According to GGA-PBEsol, GeSiO4 (space group I41md) has a directionally averaged hole effective mass (harmonic mean) of 1.248 m_0.